Calculated properties

compound  system  theory  remark  result
uncovered, distorted (100) face of TaN in its cubic phase  surface Ta atom (bonded to 5 N, and to Br of the adsorbate; 0.5 Å below the adsorbate-free surface's top heavy atom; one of 2 alike) beside reacted Br2 (split into 2 × Br (on Ta)), coverage = 0.65/nm2  r2SCAN ΔSCF on r2SCAN+rVV10 geometries  its lab check passed, but had no case like this; the thin slab distorts; the surface is metastable, as it has a lower form; the slab is probably too thin, so it may be 0.4 eV off; other products may be lower  ΔBE(Ta 4f7/2) vs. the substrate peak -0.02 eV; initial-state contribution to the substrate-referenced tantalum 4f7/2 binding-energy shift -0.12 eV; Ta 4f7/2 XPS shift due to final-state effects, measured from the substrate's own peak 0.10 eV
hydroxylated m-HfO2(001) slab with 7.6 bridge-bonded OH per nm² of surface  Ta atom (in C12H29N3Ta; bonded to 3 N, and to 3 O of the surface) of the adsorbed product of the step O-H* + Ta(NtBu)(NEt2)3 → O-Ta(NtBu)(NEt2)2* + HNEt2, coverage = 0.95/nm2  r2SCAN ΔSCF on r2SCAN+rVV10 geometries  not checked against measurements; the product may have lower forms; less sure for a transition metal in a compound  core-level Ta 4f7/2 binding-energy shift (relative to Ta bonded to 4 N in gaseous Ta(NtBu)(NEt2)3) 0.48 eV; initial-state part of the Ta 4f7/2 shift (relative to Ta bonded to 4 N in gaseous Ta(NtBu)(NEt2)3) 1.30 eV; final-state (screening) part of the Ta 4f7/2 shift (relative to Ta bonded to 4 N in gaseous Ta(NtBu)(NEt2)3) -0.82 eV
amorphous Ta2O5 bearing 4.7 OH groups per square nanometer  Ta atom (in C8H20N2OTa; bonded to 2 N and O, and to O of the surface) of the adsorbed product of the step O-Ta(NtBu)(NEt2)2* + H2O → O-Ta(NtBu)(NEt2)(OH)* + HNEt2 (earlier: Ta(NtBu)(NEt2)3 binds at O-H and loses NEt2 as HNEt2), coverage = 0.79/nm2  r2SCAN ΔSCF on r2SCAN+rVV10 geometries  its lab check passed, but had no case like this; one small patch, and a learned potential made the glass; the surface is metastable, as it has a lower form; the product may have lower forms; less sure for a transition metal in a compound  ΔBE(Ta 4f7/2) vs. the substrate peak -1.53 eV; initial-state contribution to the substrate-referenced tantalum 4f7/2 binding-energy shift -1.85 eV; Ta 4f7/2 XPS shift due to final-state effects, measured from the substrate's own peak 0.32 eV